crystal & space group & method & V/N [A^3/atom] \\
\hline
Ga5NP4 & I-4 & HSE & 18 \\